Task: estimate the r2SCAN+U result for CrF2 (#14).
Answer: average on-site plus induced spin moment μ_s per Cr 4 Bohr magnetons